DFT results

tetragonal Na5CoO2S (P4/mmm) was studied in r²SCAN shifted to the HSE06 gap, where its refractive index at long wavelengths equals 1.81, its electronic permittivity equals 3.28, its refractive index at 589 nm equals 1.90, its birefringence at long wavelengths equals 0.093, its birefringence at 589 nm equals 0.164 and its Abbe number equals 8.4.
Within r²SCAN shifted to the HSE06 gap with spin–orbit coupling, monoclinic Al(OH)2At·2H2O (C2/c) is found to have a refractive index at long wavelengths of 1.74, an electronic permittivity of 3.01, a refractive index at 589 nm of 1.78, a birefringence at long wavelengths of 0.066, a birefringence at 589 nm of 0.070 and a Abbe number of 24.
Within r²SCAN+U shifted to the HSE06 gap, CoTe6O13 (P-1) is found to have a refractive index at long wavelengths of 2.20, an electronic permittivity of 4.86, a refractive index at 589 nm of 2.29, a birefringence at long wavelengths of 0.080, a birefringence at 589 nm of 0.099 and a Abbe number of 20.
Within r²SCAN+rVV10 shifted to the HSE06 gap, monoclinic CsRbAg2HfSe4 (P2) is found to have a refractive index at long wavelengths of 2.26, an electronic permittivity of 5.12, a refractive index at 589 nm of 2.40, a birefringence at long wavelengths of 0.036, a birefringence at 589 nm of 0.039 and a Abbe number of 12.
Within r²SCAN+rVV10 shifted to the HSE06 gap, RaTe2 (I4/mcm) is found to have a refractive index at long wavelengths of 2.64, an electronic permittivity of 6.94, a refractive index at 589 nm of 3.10, a birefringence at long wavelengths of 0.465, a birefringence at 589 nm of 0.738 and an onset of direct absorption at 1 per μm of 1.98 eV.
thallium mononitrate-II (P3_1) was studied in r²SCAN shifted to the HSE06 gap, where its refractive index at long wavelengths equals 1.89, its electronic permittivity equals 3.57, its refractive index at 589 nm equals 1.94, its birefringence at long wavelengths equals 0.013, its birefringence at 589 nm equals 0.014 and its Abbe number equals 26. In experiments on TlNO3 (orthorhombic, Pnma), the refractive index is 1.817 (at 589 nm).
orthorhombic Cs2RbPuO5 (Immm) was studied in r²SCAN shifted to the HSE06 gap, where its refractive index at long wavelengths equals 1.94, its electronic permittivity equals 3.77, its refractive index at 589 nm equals 2.02, its birefringence at long wavelengths equals 0.036, its birefringence at 589 nm equals 0.065 and its Abbe number equals 13.
Cs2Y2NpS6 (C2/m) was studied in r²SCAN+rVV10 shifted to the HSE06 gap, where its refractive index at long wavelengths equals 2.07, its electronic permittivity equals 4.29, its refractive index at 589 nm equals 2.15, its birefringence at long wavelengths equals 0.117, its birefringence at 589 nm equals 0.144 and its Abbe number equals 18.